With r2SCAN, we obtain for In$_3$AlSe$_5$S (Pm) a formation energy of -0.8 eV/atom.